Q: What does r²SCAN+rVV10 give for a slab model of the antipolar orthorhombic Pbca HfO₂ (100) surface (free-standing, 6 cation layers) (indices based on a 10.0 × 5.2 × 5.0 Å unit cell, 2×1 in-plane supercell, no adsorbates) (remark: not checked against measurements)?
A: The surface energy per unit area (mean of both faces) is 2.24 J m⁻², the energy with respect to the bulk monoclinic (P21/c) phase is 637.7 meV per cation, the parent-crystal ΔE vs. bulk monoclinic (P21/c) is 24.0 meV per cation and the magnitude of the vacuum potential step across the slab is 0.00 eV.

Q: What does ωB97M-V/C-PCM//B3LYP-D4 give for H₃PO₄ attack on a Ga(OH)₂(H₂O)-AsH₂ cluster representing GaAs with Ga–As bond rupture in aqueous medium (no further explicit waters, etchant at 1 mol/L, a path on which the metal first binds the new group) (remark: this method missed its lab check; includes the metal's uptake of water; the metal may hold too few waters)?
A: The ΔG(separated reactants → reactant complex) at 25 °C is -26.4 kJ mol⁻¹, the first transition-state free energy referenced to the reactants at infinite separation (gallium–oxygen bond formation, 25 °C) is 5.7 kJ mol⁻¹, the ΔG of the first intermediate (bond unbroken, new non-aqua ligand on the metal) vs. separated reactants at 25 °C is -53.8 kJ mol⁻¹, the ΔG‡ of TS2 (3 H transfers) measured from the separated reactants at 25 °C is 31.8 kJ mol⁻¹, the Gibbs free energy of the second intermediate (bond intact, new non-water ligand on the metal) relative to the separated reactants at 25 °C is 2.3 kJ mol⁻¹ and the ΔG_PC relative to isolated reactants (T = 25 °C) is -13.2 kJ mol⁻¹.

Task: estimate the r²SCAN on r²SCAN+rVV10 geometries result for one triplet O2 molecule in amorphous SiO2 (at one cell's lowest site, centred 3.11 Å from the nearest atom of the undisturbed glass, closest contact O to O 3.08 Å) (remark: not checked against measurements; a learned potential made the glass; the search can miss sites where the gas takes an electron or reacts).
Answer: solution energy E_sol (gas-phase reference, negative = bound) -0.10 eV

Q: What does r²SCAN on r²SCAN+rVV10 geometries give for one Kr atom in amorphous Si₃₆O₇₅H₆ cell representing SiO₂ with one OH per six silicon atoms (at the bottleneck of one simulation cell, within a ring of 12 Si and 12 O, centered 2.28 Å from the nearest atom of the unperturbed glass, shortest contact Kr···O 2.83 Å) (remark: not checked against measurements; the glass is a bond-switching model)?
A: The permeation energy barrier ΔE_perm (top of the easiest pathway through the glass, with the free gas as zero) is 0.91 eV and the diffusion barrier (highest point on the lowest-barrier path through the glass, relative to the lowest-energy site) is 1.03 eV.

Q: What does LAK on r²SCAN geometries give for a Ga atom (with a share of the trapped electrons; neighbours O at 1.88, 1.92 and 1.93 Å; nearest metal Zn at 2.35 Å; 3.33 Å from the defect) at interstitial H (charge -1; as a hydroxyl; nearest metals Ga at 2.4 Å, Zn at 2.4 Å, Ga at 2.7 Å, Ga at 2.9 Å and Ga at 2.9 Å) in amorphous Ga-Zn oxide (Ga:Zn = 2:1) (remark: such values missed their lab check; a learned potential made the glass; metals trap two of the electrons, and in HSE06 such forms are almost never as stable as charge +1; includes a lasting rearrangement of the glass)?
A: The ⁷¹Ga quadrupole coupling constant (C_Q) is -29.6 MHz and the asymmetry parameter η of the electric field gradient tensor is 0.19.

Q: What does r2SCAN give for an In atom (bonded to 4 O; to 5 O without the defect; 2.82 Å from the defect) at an O vacancy holding two H (charge +2; as one H on metal and a hydroxyl; the missing O was bonded to 2 In, 1 Ga and 1 Zn; nearest metals In at 2.0 Å, Zn at 2.1 Å, Ga at 2.3 Å, In at 2.8 Å and Zn at 3.2 Å) in InGaZnO₄ in the amorphous phase (remark: not checked against measurements; a learned potential made the glass; without the cell's charged background, about 0.2 eV higher per unit of positive charge; with the core hole its sign may differ)?
A: The In 1s binding energy shift without final-state effects, relative to the In average in the defect-free film is 0.01 eV and the initial-state contribution to the In 1s binding energy shift, referenced to the same atom with no defect present is 0.42 eV.

Task: estimate the r2SCAN result for B at the Σ11 (113)[11̄0] STGB in bcc Mo (substitutional at the most compressed Mo site, one solute per 0.99 nm²) (remark: this method missed its lab check).
Answer: E_seg vs. interstitial solute in bulk Mo (E_seg < 0: segregation favored) -2.40 eV

Task: estimate the r²SCAN+rVV10 on rescaled rev-vdW-DF2 geometries result for subsurface silicon occupying an interstitial position in Ir(111) (Si areal density 1.7 nm⁻², energetically preferred site between 2.15 and 4.3 Å deep) (remark: the same calculation in rev-vdW-DF2 missed its lab check on pure metals; metastable, as a structure with a displaced host atom lies over 1 eV lower).
Answer: absorption energy (Si taken from solid Si, negative if exothermic) 3.44 eV and ΔE relative to on-surface Si 4.85 eV